A neutral O vacancy in GeSiO4 (C2) was studied in r2SCAN with the RPA's correction, where its formation energy of a neutral vacancy of the highest-electronegativity element, including the random phase approximation correction equals 3.00 eV.
A neutral P vacancy in WSi2P4 (R3m) was studied in r2SCAN with the RPA's correction, where its formation energy of a neutral vacancy of the highest-electronegativity element, including the random phase approximation correction equals 3.08 eV.
Within r2SCAN+rVV10 with the RPA's correction, a neutral Te-site vacancy (VTe) in WTe₂ (R3m, #160) is found to have a formation energy of a neutral vacancy of the highest-electronegativity element, including the random phase approximation correction of 2.79 eV.
Within r2SCAN with the RPA's correction, a neutral C-site vacancy (VC) in TiTa₅C₄ (C2/m, #12) is found to have a formation energy of a neutral vacancy of the highest-electronegativity element, including the random phase approximation correction of 1.86 eV.
Within r2SCAN with the RPA's correction, a neutral Si-site vacancy (VSi) in Co₃NiSi₈ (Pm3̄m, #221) is found to have a formation energy of a neutral vacancy of the highest-electronegativity element, including the random phase approximation correction of 2.07 eV.
A neutral C vacancy in TiTaC2 (R-3m) was studied in r2SCAN with the RPA's correction, where its formation energy of a neutral vacancy of the highest-electronegativity element, including the random phase approximation correction equals 0.91 eV.
A neutral O-site vacancy (VO) in Sc₄Zr₃O₁₂ (R3, #146) was studied in r2SCAN with the RPA's correction, where its formation energy of a neutral vacancy of the highest-electronegativity element, including the random phase approximation correction equals 6.62 eV.
Within r2SCAN with the RPA's correction, a neutral O vacancy in Na6CrO4(O2)2 (P31m) is found to have a formation energy of a neutral vacancy of the highest-electronegativity element, including the random phase approximation correction of 0.88 eV.
Within r2SCAN with the RPA's correction, a neutral O-site vacancy (VO) in Hf₃GeO₈ (I4̄2m, #121) is found to have a formation energy of a neutral vacancy of the highest-electronegativity element, including the random phase approximation correction of 4.54 eV.
Within r2SCAN with the RPA's correction, a neutral O-site vacancy (VO) in monticellite (CaMgSiO₄) (Pnma, #62) is found to have a formation energy of a neutral vacancy of the highest-electronegativity element, including the random phase approximation correction of 6.34 eV.